Computed values

We ran r2SCAN+rVV10 on the etch step (*C)3CH + HF(g) → (*C)3CF + H2(g) (HF replacing H) on diamond(111) bearing one H atom on each of its top C atoms (simulation cell of 0.88 nm²) and found that its C-F distance at the transition state (a bond that the reaction forms) is 2.74 Å, its H-H distance at the transition state (a bond that the reaction forms) is 0.83 Å, its fluorine–hydrogen separation in the transition state for the bond that breaks is 1.42 angstrom, its carbon–hydrogen separation in the transition state for the bond that breaks is 2.56 angstrom and its lower bound on the wavenumber of the unstable (imaginary) mode at the TS is 569 cm^-1.